Calculated properties

Within r2SCAN+DMFT at 600 K with a fixed double counting, Nb3V2Mn7 in P4/mmm is found to have a magnetic ions' share of the states at the poorer edge of the gap by DMFT, taken as 0 if there is no gap or a wide band sets it of 0.00 %.
Within a fit to the RPA's screening (on r2SCAN's bands), rhombohedral K2Ca2NClF2 in R-3m, rhombohedral is found to have an inverse range of the screening of 1.32 Å⁻¹.